Simulation summary

compound; space group; system; method; remark; result
monoclinic HfO2; P2_1/c; strontium dopant on a hafnium site neighboring a titanium dopant on a hafnium site (Sr_Hf–Ti_Hf), charge -1, spin 1/2, about C1 symmetry, nucleus: Ti with 6 O at 1.84 to 2.17 Å, part of the defect, 2.85 Å from the atom with the most spin; r2SCAN on HSE06 geometries; "transition-metal guests' couplings missed their lab check; this charge is never the stable one; in a test radical the isotropic part was over 25% off the all-electron value"; "isotropic ⁴⁷Ti hyperfine coupling a 3.03 MHz; axial ⁴⁷Ti hyperfine coupling b (A∥ = a + 2b) -0.20 MHz"
gaseous HfCp2(OH)2; -; name: bis(cyclopentadienyl)dihydroxohafnium; G0W0@ωB97X-D3(BJ)//ωB97X-D3(BJ); not checked against measurements; "binding energy of occupied level 1 (counted from the highest, with levels of like energy grouped) 8.4 eV; binding energy of occupied level 2 (counted from the highest, with levels of like energy grouped) 8.9 eV; binding energy of occupied level 3 (counted from the highest, with levels of like energy grouped) 9.5 eV; binding energy of occupied level 4 (counted from the highest, with levels of like energy grouped) 10.4 eV; binding energy of occupied level 5 (counted from the highest, with levels of like energy grouped) 11.2 eV; binding energy of occupied level 6 (counted from the highest, with levels of like energy grouped) 13.0 eV"
single H adatom on bare CoSi2(111), ending in a Si-Co-Si trilayer; -; -; r2SCAN+rVV10; this method missed its lab check on barriers; hopping diffusion barrier in the easiest direction 0.501 eV
α-cristobalite SiO2 (101) with a trimethylsiloxy grafting density of 2.4 nm⁻² and a surface OH density of 2.4 nm⁻²; -; "P atom (in a molecule with no bond to the surface; bonded to 3 O and C) of intact adsorbed BuPO3H2, coverage 0.61 per nm²"; PBEsol ΔSCF on r2SCAN+rVV10 geometries; "not checked against measurements; one of several forms of this termination"; core-level P 2p3/2 binding-energy shift (relative to P bonded to 3 O and C in gaseous BuPO3H2) -1.07 eV
diamond cubic Si; Fd-3m; tin at a substitutional site neighboring the nitrogen interstitial (Sn_Si–N_i), net spin 1 μB at charge 0 and 0 μB at charge -1, in a metastable form at charge 0; HISS + one-dimensional multiphonon theory with HSE06 coupling; such values missed their lab check badly, and real capture can be far faster; direct multiphonon capture cross-section at 300 K (electron capture at charge 0) 7.7e-15 cm²
ZrSiO4; I4_1/amd; antimony dopant on a silicon site (Sb_Si); r2SCAN; this charge state isn't settled; "distance from the Sb atom to its nearest neighbour, O (charge -3) 2.00 Å; displacement of the Sb atom from the lattice site (charge -3) 0.68 Å"
amorphous InGaZnO4 with 6.9 OH per nm²; -; "band of the bend of OH bonded to Ga and In (the higher in wavenumber of 2 such; one mode per cell) at the reacting site after the step O-GaMe2* + H2O → O-GaMe(OH)* + CH4 (earlier: GaMe3 binds at O-H and loses Me as CH4), 1.2 nm² cell"; rev-vdW-DF2; "such values missed their lab check in r2SCAN+rVV10; one small patch, and a learned potential made the glass; the product may have lower forms"; harmonic wavenumber 1010 cm-1
a shorted capacitor of polar (Pca21) Hf0.5Zr0.5O2 (001) between W(110) electrodes; -; 8 cation planes thick, ordered alloy, bcc W strained to fit the film, single domain, polarization counted from cubic fluorite, with Ga in place of all the outermost cations and 1/2 O removed for each outermost cation at its top interface, polarized away from the top interface, at the interface that the polarization points away from; r2SCAN+rVV10; "not checked against measurements; an interface reacted; the film reconstructed here"; "distance from the film's outermost cations to the electrode's first plane 2.64 Å; buckling of the electrode's first plane 0.38 Å; Bader charge of the nearer half of the electrode 4.33 e/nm²; mean Bader charge of the film's outermost O -1.15 e; greatest height of the film's O beyond its outermost cations 1.51 Å"
4H-SiC; P63mc; Be on Si's site next to interstitial F, 4H polytype, charge -1, C1 symmetry, local vibrational mode: the highest of 5, mainly a stretch of C-F; RPBE at r2SCAN's lattice; may lie within the host's longitudinal optical band; harmonic wavenumber 951 cm-1
ordered Mg0.75Cd0.25Te; P-43m; gallium dopant on a cadmium site (Ga_Cd), an ordered alloy; r2SCAN+rVV10; this charge state isn't settled; "distance from the Ga atom to its nearest neighbour, Te (charge 0) 2.82 Å; displacement of the Ga atom from the lattice site (charge 0) 0.02 Å; distance from the Ga atom to its nearest neighbour, Te (charge -1) 2.88 Å; displacement of the Ga atom from the lattice site (charge -1) 2.00 Å"
gas-phase reaction GeHI3 + HI → GeI4 + H2; -; -; transition-state theory with Eckart tunneling on ωB97M-V//ωB97X-D3(BJ); this method missed its lab check on rates; "log10 of the reaction probability per collision (100 °C, high-pressure limit) -29.3; log10 of the reaction probability per collision (200 °C, high-pressure limit) -24.0; log10 of the reaction probability per collision (300 °C, high-pressure limit) -20.5; log10 of the reaction probability per collision (400 °C, high-pressure limit) -18.0"
hexagonal La2O3; P-3m1; Zr on La's site next to interstitial O, charge +1, at a 6-fold site of O, C1 symmetry; r2SCAN; -; "bond length O-O (at the defect) 1.460 Å; net spin moment 0 μB"